Computed values

DFT-r2SCAN run on nitrogen solute at the Σ3[11̄0](111) symmetrical tilt grain boundary in body-centered cubic molybdenum, solute at its minimum-energy site, area per solute 0.69 nm² finished: nearest Mo neighbour distance from the N solute = 2.11 Å, Bader charge of the N solute = -1.50 e, V_Vor(N solute) = 10.3 Å³